Calculated properties

[EAM (force field)] NiCu2Al in I-4m2: B_0 = 75 GPa
[PET-OMAD-S (machine-learned potential)] Sr2GeAs2 in P21/c: B_0 = 40 GPa
[PET-OMat-S (machine-learned potential)] SrPdIn3Ga in Cm: B_0 = 50 GPa
[PET-MAD-S 1.6 (machine-learned potential)] Hf5ZrS3 in R3: B_0 = 125 GPa
[GGA-PBEsol] Ag2HgGeSe2Te2 in Fmm2: B_0 = 50 GPa
[rigid-ion Morse (force field)] MgZn2NiO4 in Cmmm: B_0 = 185 GPa
[r²SCAN] La3Au3AsP2H3 in R3: B_0 = 87 GPa
[MACE-MPA-0 (machine-learned potential)] BaSb2O6 (barium antimonate) in P-31m: B_0 = 83 GPa
[SevenNet-0 (machine-learned potential)] V2CrB6 in P6/mmm: B_0 = 289 GPa
[PET-OMat-S (machine-learned potential)] MgCdZnTe3 in Cm: B_0 = 36 GPa
[SevenNet-l3i5 (machine-learned potential)] ordered CdAs1.75P0.25 in P1: B_0 = 45 GPa
[GGA-PBEsol] RuIr4Co3 in P4/mmm: B_0 = 318 GPa
[GGA-PBEsol] W6Ag in R-3: B_0 = 290 GPa
[MACE-MPA-0 (machine-learned potential)] FeSN in Pmn2_1: B_0 = 151 GPa
[PET-OMat-S (machine-learned potential)] HgZnSe2 in I-42d: B_0 = 48 GPa
[GGA-PBEsol] ordered Mg0.5Cd0.5Zn2P2 in C2/m: B_0 = 81 GPa
[GGA-PBEsol] Sc3Zn4Sn2 in P-62m: B_0 = 87 GPa
[SevenNet-l3i5 (machine-learned potential)] Ba3Sr2Pt in Immm: B_0 = 24 GPa
[GGA-PBEsol] ordered In0.4Ga0.2Al0.4As in C2: B_0 = 65 GPa
[r²SCAN] Y5ScP2As3Sb in Cm: B_0 = 80 GPa
[GGA-PBEsol] Ni3Cu2Al5 in Cmmm: B_0 = 155 GPa
[MACE-MPA-0 (machine-learned potential)] Sn3Si3N8 in Cc: B_0 = 139 GPa
[MACE-MPA-0 (machine-learned potential)] Sn3AsTe2 in I4/mmm: B_0 = 41 GPa
[PET-OMAD-S (machine-learned potential)] Ta3WRu2 in Imma: B_0 = 251 GPa